Calculated properties

| crystal | functional | remark | result |
|---|---|---|---|
| platinum dioxide (010) [Pnnm] with a boron nitride (0001) [P6₃/mmc] overlayer | r2SCAN+rVV10 | - | work of separation 0.34 J/m²; shortest distance across 2.69 Å; interface dipole -1.19 eV |
| tantalum digermanide/gallium arsenide (001) Schottky contact | r2SCAN | - | interface energy 1.20 J/m² |
| MgAg on diamond(111) | r2SCAN | - | interface energy 3.22 J/m² |
| I-42d MgGeP2(001) on F-43m CuBr(100) | HSE06 | not checked against measurements | valence offset (film less substrate) -0.92 eV; conduction offset (film less substrate) -1.02 eV |